DFT results

1. TiN(100) (bare) vs. a-Si3N4 (NH2: 4.3 nm⁻², NH: 4.3 nm⁻²), initial uptake of tricarbonyl(trimethylenemethane)ruthenium after the inhibitor hexafluoroacetylacetone (enol) (100 Pa; a layer with a one-molecule gap in each cell wherever it stays), precursor at 10 Pa: transition-state theory on r²SCAN+rVV10 (no better than guessing on published processes) (remark: this method missed its lab check on sticking probabilities; first steps on ideal surfaces, not a film's selectivity; one patch of a glass that a learned potential made; the limits are for a further step that takes 1 s or no time; the slab has a lower form; this approach missed its lab check on selectivity; uptake on Si3N4 may be too low; uptake on TiN(100) is rough) lower limit of log10 of the uptake rate on TiN(100) over that on Si3N4 (150 °C) -11.0, lower limit of log10 of the uptake rate on TiN(100) over that on Si3N4 (250 °C) -11.4, lower limit of log10 of the uptake rate on TiN(100) over that on Si3N4 (350 °C) -11.6, upper limit of log10 of the uptake rate on TiN(100) over that on Si3N4 (150 °C) -0.3, upper limit of log10 of the uptake rate on TiN(100) over that on Si3N4 (250 °C) 1.9, upper limit of log10 of the uptake rate on TiN(100) over that on Si3N4 (350 °C) 2.4